DFT results

When a Zn_Li center (site 2 of 2) in wurtz-kesterite Li2CoSnS4 (1 out of 8) is calculated with N12, the total spin moment ms of the cell is 11 μB and the max. atomic spin moment ms is 2.123 μB.